First-principles data

HSE06 gives Si on S's site in zinc-blende ZnS (F-43m) a closest silicon–sulfur distance, charge state +4 of 2.26 Å, an off-centre displacement of the Si atom at charge +4 of 2.01 Å, a closest silicon–sulfur distance, charge state +2 of 2.28 Å, an off-centre displacement of the Si atom at charge +2 of 1.47 Å, a closest silicon–zinc distance, charge state +1 of 2.54 Å and an off-centre displacement of the Si atom at charge +1 of 0.01 Å.